Computed values

TM run on TiAgZn₆ (space group P4/mmm) finished: density of states N(E) averaged over approximately E_F ± 0.4 eV = 0.372 states/eV per atom
HSE06 run on La₆SnO₁₂ (space group R3̄), neutral native oxygen interstitial, 38-atom cell finished: density of states N(E) averaged over approximately E_F ± 0.4 eV = 0.604 states/eV per atom
SOGGA run on Nb₃MoN₄ (space group Amm2) finished: density of states N(E) averaged over approximately E_F ± 0.4 eV = 0.300 states/eV per atom
r²SCAN run on Si₇C₃ (space group Cm), bismuth on the silicon site (site 4 of 7), 1 in 21 finished: density of states N(E) averaged over approximately E_F ± 0.4 eV = 0.118 states/eV per atom